r2SCAN with half a core hole predicts that an O atom (of a hydroxyl; neighbours Zn at 2.08 Å (which has 4 O), Zn at 2.11 Å (4 O), In at 2.13 Å (5 O); H at 0.988 Å; 0.99 Å from the defect) at interstitial H (charge +1; as a hydroxyl; nearest metals Zn at 2.4 Å, Zn at 2.6 Å, Ga at 2.6 Å, In at 2.8 Å and Ga at 2.8 Å) in a-InGaZnO (In:Ga:Zn = 1:1:2) (convolved with a 1 eV broadening function, energies calibrated on the observed peak of ZnO) (remark: such values missed their lab check; a learned potential made the glass) has an oxygen K-edge XAS onset (0.25 Mb cross-section threshold) of 533.10 eV, an O K-edge absorption centroid position in the 528–548 eV window of 540.21 eV, an O K-edge XANES peak energy (peak 1 of 2) of 534.6 eV and an energy position of oxygen K-edge XANES peak 2 of 2 of 540.3 eV.
r2SCAN with a full core hole gives an O atom (neighbours Zn at 2.03 Å (which has 5 O), Zn at 2.06 Å (5 O), In at 2.08 Å (5 O), In at 2.32 Å (5 O)) in a-InGaZnO (In:Ga:Zn = 5:1:3) (pristine structure from quench run 6, 1 eV line broadening, absolute energy scale set by the measured peak of ZnO) (remark: such values missed their lab check; a learned potential made the glass) an oxygen K-edge XAS onset (0.25 Mb cross-section threshold) of 531.38 eV, an O K-edge absorption centroid position in the 528–548 eV window of 538.54 eV, an O K-edge XANES peak energy (peak 1 of 5) of 533.6 eV, an energy position of oxygen K-edge XANES peak 2 of 5 of 537.5 eV, an O K-edge XANES peak position (peak 3 of 5) of 539.5 eV and a position of the 4th of 5 absorption peaks at the O K edge of 542.9 eV.
r2SCAN with a full core hole predicts that an O atom (of a hydroxyl; neighbours Ga at 1.93 Å (which has 5 O), Zn at 2.08 Å (5 O), Zn at 2.16 Å (5 O); H at 0.973 Å; 0.97 Å from the defect) at interstitial H (charge +1; as a hydroxyl; nearest metals Zn at 2.4 Å, Ga at 2.4 Å, Ga at 2.5 Å, Zn at 2.6 Å and Ga at 2.7 Å) in amorphous gallium zinc oxide with an atomic Ga:Zn ratio of 2:1 (convolved with a 1 eV broadening function, energies calibrated on the observed peak of ZnO) (remark: such values missed their lab check; a learned potential made the glass) has an oxygen K-edge XAS onset (0.25 Mb cross-section threshold) of 534.39 eV, an O K-edge absorption centroid position in the 528–548 eV window of 539.31 eV, an O K-edge XANES peak energy (peak 1 of 2) of 536.4 eV and an energy position of oxygen K-edge XANES peak 2 of 2 of 540.1 eV.
LAK with a full core hole on r2SCAN geometries predicts that an O atom (neighbours Zn at 2.04 Å (which has 5 O), In at 2.08 Å (5 O), In at 2.14 Å (6 O), Zn at 2.22 Å (5 O)) in amorphous In-Zn oxide (In:Zn = 2:1) (defect-free, quenched sample 1, 1 eV broadening, energy scale calibrated to ZnO's measured peak) (remark: such values missed their lab check; a learned potential made the glass) has an oxygen K-edge XAS onset (0.25 Mb cross-section threshold) of 531.24 eV, an O K-edge absorption centroid position in the 528–548 eV window of 538.40 eV, an O K-edge XANES peak energy (peak 1 of 5) of 532.6 eV, an energy position of oxygen K-edge XANES peak 2 of 5 of 534.5 eV, an O K-edge XANES peak position (peak 3 of 5) of 539.2 eV and a position of the 4th of 5 absorption peaks at the O K edge of 541.7 eV.
r2SCAN with half a core hole gives an O atom (neighbours Ga at 1.83 Å (which has 4 O), Ga at 1.83 Å (4 O), Zn at 1.99 Å (4 O)) in amorphous gallium zinc oxide with an atomic Ga:Zn ratio of 1:1 (pristine structure from quench run 4, 1 eV line broadening, absolute energy scale set by the measured peak of ZnO) (remark: such values missed their lab check; a learned potential made the glass) an oxygen K-edge XAS onset (0.25 Mb cross-section threshold) of 532.69 eV, an O K-edge absorption centroid position in the 528–548 eV window of 539.40 eV, an O K-edge XANES peak energy (peak 1 of 2) of 537.3 eV and an energy position of oxygen K-edge XANES peak 2 of 2 of 539.1 eV.
r2SCAN with half a core hole gives an O atom (of a hydroxyl; neighbours Ga at 1.87 Å (which has 4 O), Ga at 1.90 Å (4 O); H at 1.000 Å; 1.0 Å from the defect) at interstitial H (charge +1; as a hydroxyl; nearest metals Ga at 2.5 Å, Ga at 2.5 Å, Zn at 2.6 Å, In at 2.9 Å and In at 3.2 Å) in amorphous InGaZnO4 of low density (4.75 g/cm³) (1 eV broadening, energy scale calibrated to ZnO's measured peak) (remark: such values missed their lab check; a learned potential made the glass; the structure isn't a minimum in HSE06) an oxygen K-edge XAS onset (0.25 Mb cross-section threshold) of 535.02 eV, an O K-edge absorption centroid position in the 528–548 eV window of 540.66 eV, an O K-edge XANES peak energy (peak 1 of 2) of 539.4 eV and an energy position of oxygen K-edge XANES peak 2 of 2 of 541.1 eV.
r2SCAN with a full core hole gives the mean spectrum of 8 random O atoms in amorphous indium gallium oxide with an atomic In:Ga ratio of 3:1 (pristine structure from quench run 5, 1 eV line broadening, absolute energy scale set by the measured peak of ZnO) (remark: such values missed their lab check; a learned potential made the glass) an oxygen K-edge XAS onset (0.25 Mb cross-section threshold) of 531.78 eV, an O K-edge absorption centroid position in the 528–548 eV window of 538.35 eV, an O K-edge XANES peak energy (peak 1 of 2) of 533.8 eV and an energy position of oxygen K-edge XANES peak 2 of 2 of 536.8 eV.
r2SCAN with a full core hole predicts that the mean spectrum of 8 random O atoms in a-InGaZnO (In:Ga:Zn = 1:1:4) (pristine structure from quench run 5, 1 eV line broadening, absolute energy scale set by the measured peak of ZnO) (remark: such values missed their lab check; a learned potential made the glass) has an oxygen K-edge XAS onset (0.25 Mb cross-section threshold) of 531.97 eV, an O K-edge absorption centroid position in the 528–548 eV window of 538.57 eV and a position of the only O K-edge absorption peak of 534.3 eV.
r2SCAN with half a core hole predicts that the mean spectrum of 8 random O atoms in Ga$_{2}$O$_{3}$ in the amorphous state (pristine structure from quench run 5, 1 eV line broadening, absolute energy scale set by the measured peak of ZnO) (remark: such values missed their lab check; a learned potential made the glass) has an oxygen K-edge XAS onset (0.25 Mb cross-section threshold) of 532.67 eV, an O K-edge absorption centroid position in the 528–548 eV window of 539.45 eV and a position of the only O K-edge absorption peak of 535.3 eV.
r2SCAN with a full core hole predicts that an O atom (neighbours Ga at 1.80 Å (which has 4 O), Ga at 1.86 Å (4 O), In at 2.50 Å (6 O)) in a-InGaZnO (In:Ga:Zn = 1:4:1) (pristine structure from quench run 1, 1 eV line broadening, absolute energy scale set by the measured peak of ZnO) (remark: such values missed their lab check; a learned potential made the glass) has an oxygen K-edge XAS onset (0.25 Mb cross-section threshold) of 532.09 eV, an O K-edge absorption centroid position in the 528–548 eV window of 538.27 eV, an O K-edge XANES peak energy (peak 1 of 4) of 533.9 eV, an energy position of oxygen K-edge XANES peak 2 of 4 of 537.0 eV, an O K-edge XANES peak position (peak 3 of 4) of 542.2 eV and a position of the 4th of 4 absorption peaks at the O K edge of 546.1 eV.
r2SCAN with a full core hole predicts that an O atom (neighbours Zn at 1.96 Å (which has 4 O), Zn at 2.02 Å (4 O), In at 2.15 Å (5 O), In at 2.20 Å (5 O)) in amorphous In-Ga-Zn oxide (In:Ga:Zn = 2:3:1) (defect-free, quenched sample 1, 1 eV broadening, energy scale calibrated to ZnO's measured peak) (remark: such values missed their lab check; a learned potential made the glass) has an oxygen K-edge XAS onset (0.25 Mb cross-section threshold) of 531.81 eV, an O K-edge absorption centroid position in the 528–548 eV window of 538.62 eV, an O K-edge XANES peak energy (peak 1 of 3) of 533.0 eV, an energy position of oxygen K-edge XANES peak 2 of 3 of 535.2 eV and an O K-edge XANES peak position (peak 3 of 3) of 545.9 eV.
r2SCAN with half a core hole gives an O atom (neighbours Ga at 1.80 Å (which has 4 O), In at 2.10 Å (5 O), In at 2.16 Å (6 O)) in a-InGaZnO (In:Ga:Zn = 3:2:1) (pristine structure from quench run 6, 1 eV line broadening, absolute energy scale set by the measured peak of ZnO) (remark: such values missed their lab check; a learned potential made the glass) an oxygen K-edge XAS onset (0.25 Mb cross-section threshold) of 532.31 eV, an O K-edge absorption centroid position in the 528–548 eV window of 538.63 eV, an O K-edge XANES peak energy (peak 1 of 2) of 534.2 eV and an energy position of oxygen K-edge XANES peak 2 of 2 of 538.8 eV.